1. Ba2Mn2As3F (Imm2): r2SCAN meta-GGA atomic volume 23.8 Å^3/atom